Calculated properties

r²SCAN gives LuAuAl (Pnma) a density of 11.20 g/cm³, an energy above competing phases of 6 meV/atom, a cohesive energy of 4.62 eV/atom and a states at Fermi level of 0.46 per eV per atom.